Computed values

CuAu-ordered GaSb0.5As0.5 in P-4m2; DFT-PBE; volume 26.8 A^3/atom